First-principles data

[r2SCAN meta-GGA] cubic GaP, Mg_Ga–Hᵢ, charge 0, Cs symmetry, local vibrational mode: the highest of 6, mainly a stretch of P-H (remark: the cell may be too small): fractional contribution of the defect's hydrogen atom to the kinetic energy of the mode = 0.97, mode KE fraction on one P (1.41 Å from defect H) = 0.03, angle between ⟨111⟩ and the displacement of the defect H atom = 10 degrees
[r²SCAN+rVV10] bare Rh(111) surface, band of the antisymmetric B-F stretch of F bonded to B (one mode per cell) at the reacting site before the step F* + BF2* → BF3 (earlier: BF3 dissociates at its bond to F), cell area 1.0 nm²: average length of the stretching bonds = 1.343 Å, Cartesian interatomic force constant along the bond = 28.6 eV/Å²